1. Sn₅Ge₇ [C2, #5]: HSE06 calculated minimum vertical band gap 0.583 eV
2. HfSi2O6 [C222]: HSE06@PBE calculated minimum vertical band gap 6.966 eV
3. zinc blende GaAs, -3% strain applied along the [111] axis: GW (G0W0 from PBE) calculated minimum vertical band gap 0.356 eV; vs experiment: unstrained GaAs (sphalerite, F-43m): band gap 1.43 eV (at Γ)
4. Al3P2Sb [P3m1]: HSE06 calculated minimum vertical band gap 1.467 eV
5. ScCu₂InO₄ [C2/m, #12], -1% (001) biaxial strain: PBEsol calculated minimum vertical band gap 1.403 eV
6. BC₂N [P222₁, #17], +1% strain applied along the [001] axis: LDA calculated minimum vertical band gap 2.199 eV
7. MgO [Fm3̄m, #225], at 9 GPa: GW (G0W0 from PBE) calculated minimum vertical band gap 7.957 eV; vs experiment: MgO (rock-salt, Fm-3m) at ambient pressure: band gap 7.8 eV (approximate)
8. SrTiO₃ [P4mm, #99]: GW (G0W0 from PBE) calculated minimum vertical band gap 3.758 eV; vs experiment: SrTiO3 (Pm-3m): smallest direct gap 3.74 eV (photoelectrolysis quantum efficiency)
9. ordered InP₀.₅As₀.₅ [P4̄m2, #115]: GW (G0W0 from PBE) calculated minimum vertical band gap 0.583 eV
10. ordered CuGa₀.₅Al₀.₅O₂ [P3̄m1, #164], +3% (0001) biaxial strain: PBE calculated minimum vertical band gap 1.775 eV
11. Cs2Pb2Cl3I3 [Pmm2], at 1 GPa: HSE06@PBE calculated minimum vertical band gap 2.297 eV
12. ZrSnS4, sheet, +3% uniaxial strain in its plane, at right angles to a shortest lattice vector, other dimensions held: HSE06@PBE calculated minimum vertical band gap 1.795 eV
13. GeHf2O6 [C222]: GLLB-SC calculated minimum vertical band gap 8.520 eV
14. LiSbCr4O8 [Imm2]: HSE06 calculated minimum vertical band gap 2.825 eV, largest single-site spin moment (m_max) 2.872 Bohr magnetons
15. MgCdZnS₃ [P3m1, #156]: HSE06@PBE calculated minimum vertical band gap 2.759 eV
16. ilmenite-type LiAsO₃, -0.8% (0001) biaxial strain: HSE06@PBE calculated minimum vertical band gap 5.890 eV
17. Sb2Te3, sheet, -1.6% uniaxial strain along a shortest lattice vector: HSE06@PBE calculated minimum vertical band gap 1.211 eV
18. ScLuGa₂O₆ [P3̄m1, #164], constrained to the ScLuAl₂O₆ lattice: r2SCAN calculated minimum vertical band gap 3.847 eV
19. NaCl-type LiH, -2% (111) biaxial strain: HSE06@PBE calculated minimum vertical band gap 3.942 eV
20. Y₂Se₃, two-dimensional crystal, constrained to the Bi₂Se₃ lattice: PBE calculated minimum vertical band gap 2.456 eV
21. ordered Mg₀.₅Cd₀.₂₅Zn₀.₂₅O [P3m1, #156], (112̄0) plane strained biaxially by +2%, remaining dimensions unchanged: PBE calculated minimum vertical band gap 0.949 eV
22. InAl₂N₃ [P3m1, #156], constrained to the GaAl₂N₃ lattice: HSE06@PBE calculated minimum vertical band gap 2.768 eV
23. Cu2S [Pn-3m]: GW (G0W0 from PBE) calculated minimum vertical band gap 1.795 eV; vs experiment: Cu2S (γ (chalcocite), P21/c): smallest direct gap 1.83 eV (film, 300 K, transmission and reflection)
24. Zn8S7Se [P3m1]: LDA calculated minimum vertical band gap 1.284 eV